When Al2PSb [R3m] is calculated with GGA-PBE, the cell volume per atom is 25 Å³ per atom.
We ran GGA-PBEsol on Ba2TiHfO6 [P4/mmm] (at 4 GPa) and found that its cell volume per atom is 13 Å³ per atom.